r²SCAN+rVV10 predicts that InCl3 on α-cristobalite SiO2(101) with 2.4 trimethylsiloxy and 2.4 OH groups per nm² (coverage 0.61 per nm², intact) (remark: not checked against measurements; distant slab atoms move, so it may depend on the cell's size; one of several forms of this termination; counts from the monomer, though the vapour can be largely dimers) has an adsorption energy (negative if bound) of -1.21 eV.